DFT results

Within r2SCAN, the (110) surface of Co5In11 [P2/m] is found to have a work function φ of 3.95 eV. The (100) facet of AlSnF₅ [P2₁2₁2₁] was studied in r2SCAN, where its γ_surf equals 0.09 J m⁻².